Computed values

When the Cl_Se–V_Zn pair in zincblende zinc selenide in F-43m, No. 216 (q = -1) is calculated with r2SCAN, the Bader charge of Se (mean over 3 atoms 3.0 Å from the defect's centre) is -0.74 e, the Bader charge of Zn (mean over 3 atoms 3.1 Å from the defect's centre) is 0.86 e, the Bader charge of Zn (mean over 4 atoms 4.2 Å from the defect's centre) is 0.79 e, the Bader charge of Se (mean over 3 atoms 5.0 Å from the defect's centre) is -0.80 e and the Bader charge of Zn (mean over 3 atoms 5.0 Å from the defect's centre) is 0.79 e.